{"formula": "FeNiB2", "sg": "Amm2", "case": "(010) surface, 7.1 Å film", "xc": "GGA-PBEsol", "density of states within about 0.2 eV of the Fermi energy [states/eV per atom]": 0.591, "spin polarization P close to the Fermi level [%]": -23.29, "largest on-site spin moment [μB]": 1.911}